| compound | functional | remark | formation energy [eV/atom] |
|---|---|---|---|
| L12 LaPd3 | AM05 | doubtful: it includes the strain energy of another functional's geometry | -0.74 |